Calculated properties

According to HSE06 with r²SCAN's spin-orbit shift, a MoSTe/phosphorene heterobilayer has a calculated energy gap of phosphorene of 1.554 eV and a calculated energy gap of MoSTe of 1.490 eV.

At the HSE06 with r²SCAN's spin-orbit shift level, a WSeTe/phosphorene heterobilayer shows a calculated energy gap of phosphorene of 1.554 eV and a calculated energy gap of WSeTe of 1.493 eV.

According to HSE06 with r²SCAN's spin-orbit shift, a MoSi2N4/ZrSeS heterobilayer has a calculated energy gap of ZrSeS of 1.376 eV and a calculated energy gap of MoSi2N4 of 2.396 eV.

At the HSE06 with r²SCAN's spin-orbit shift level, an arsenene/SnS2 heterobilayer shows a calculated energy gap of SnS2 of 2.457 eV and a calculated energy gap of arsenene of 2.117 eV.